Calculated properties

The (101) surface plane of Mo4VGeSi2 (I4/mcm, #140) (film 10.8 angstroms in thickness) was studied in HSE06, where its calculated band-gap energy equals 0.00 eV.